First-principles data

Calculations on KLi2VS4 (space group Ama2) with r²SCAN+rVV10 shifted to the HSE06 gap yield a RI (long-wavelength limit) of 2.17, an electronic part of the relative permittivity (εel) of 4.72, a real part of the complex refractive index at 589 nm of 2.37, a birefringence in the long-wavelength limit of 0.030, a birefringence Δn at 589 nm of 0.076 and a lowest photon energy with direct absorption coefficient α_dir ≥ 1 μm⁻¹ of 2.64 eV.
With r²SCAN+rVV10 shifted to the HSE06 gap, we obtain for TiY3Rb3Se8 (space group R-3m) a RI (long-wavelength limit) of 2.41, an electronic part of the relative permittivity (εel) of 5.80, a real part of the complex refractive index at 589 nm of 2.74, a birefringence in the long-wavelength limit of 0.229, a birefringence Δn at 589 nm of 0.327 and a lowest photon energy with direct absorption coefficient α_dir ≥ 1 μm⁻¹ of 1.85 eV.
With r²SCAN+rVV10 shifted to the HSE06 gap, we obtain for HfCaCl6 (space group P-31c) a RI (long-wavelength limit) of 1.77, an electronic part of the relative permittivity (εel) of 3.14, a real part of the complex refractive index at 589 nm of 1.81, a birefringence in the long-wavelength limit of 0.015, a birefringence Δn at 589 nm of 0.016 and a V-number of 33.
Calculations on ReCaLi3N3 (space group R-3) with r²SCAN shifted to the HSE06 gap yield a RI (long-wavelength limit) of 2.68, an electronic part of the relative permittivity (εel) of 7.16, a real part of the complex refractive index at 589 nm of 3.24, a birefringence in the long-wavelength limit of 0.131, a birefringence Δn at 589 nm of 0.507 and a lowest photon energy with direct absorption coefficient α_dir ≥ 1 μm⁻¹ of 1.95 eV.
Calculations on GaNaSiF6 (space group P312) with r²SCAN shifted to the HSE06 gap yield a RI (long-wavelength limit) of 1.47, an electronic part of the relative permittivity (εel) of 2.16, a real part of the complex refractive index at 589 nm of 1.49, a birefringence in the long-wavelength limit of 0.003, a birefringence Δn at 589 nm of 0.004 and a V-number of 37.
Calculations on AuLiRb2H4 (space group Fddd) with r²SCAN shifted to the HSE06 gap yield a RI (long-wavelength limit) of 1.91, an electronic part of the relative permittivity (εel) of 3.64, a real part of the complex refractive index at 589 nm of 2.02, a birefringence in the long-wavelength limit of 0.143, a birefringence Δn at 589 nm of 0.200 and a V-number of 11.
With r²SCAN+rVV10 shifted to the HSE06 gap, we obtain for C3H8ClNO2 (space group P21/c) a RI (long-wavelength limit) of 1.60, an electronic part of the relative permittivity (εel) of 2.55, a real part of the complex refractive index at 589 nm of 1.61, a birefringence in the long-wavelength limit of 0.059, a birefringence Δn at 589 nm of 0.062 and a V-number of 56.
Calculations on PuSrKCl6 (space group P-31c) with r²SCAN+rVV10 shifted to the HSE06 gap yield a RI (long-wavelength limit) of 1.59, an electronic part of the relative permittivity (εel) of 2.54, a real part of the complex refractive index at 589 nm of 1.61, a birefringence in the long-wavelength limit of 0.031, a birefringence Δn at 589 nm of 0.033 and a V-number of 55.
With r²SCAN shifted to the HSE06 gap, we obtain for NaSn2F5 (space group P42/nbc) a RI (long-wavelength limit) of 1.70, an electronic part of the relative permittivity (εel) of 2.90, a real part of the complex refractive index at 589 nm of 1.75, a birefringence in the long-wavelength limit of 0.043, a birefringence Δn at 589 nm of 0.055 and a V-number of 23.
Calculations on CuLaBaTeS2 (space group Cmcm) with r²SCAN+rVV10 shifted to the HSE06 gap yield a RI (long-wavelength limit) of 2.48, an electronic part of the relative permittivity (εel) of 6.15, a real part of the complex refractive index at 589 nm of 2.71, a birefringence in the long-wavelength limit of 0.109, a birefringence Δn at 589 nm of 0.127 and a lowest photon energy with direct absorption coefficient α_dir ≥ 1 μm⁻¹ of 2.34 eV.
With r²SCAN+rVV10 shifted to the HSE06 gap, we obtain for Rb2B2S5 (space group Pnma) a RI (long-wavelength limit) of 1.91, an electronic part of the relative permittivity (εel) of 3.64, a real part of the complex refractive index at 589 nm of 1.97, a birefringence in the long-wavelength limit of 0.400, a birefringence Δn at 589 nm of 0.461 and a V-number of 19.
With r²SCAN shifted to the HSE06 gap, we obtain for Ga2BeS4 (space group I-42m) a RI (long-wavelength limit) of 2.33, an electronic part of the relative permittivity (εel) of 5.43, a real part of the complex refractive index at 589 nm of 2.42, a birefringence in the long-wavelength limit of 0.029, a birefringence Δn at 589 nm of 0.035 and a V-number of 20.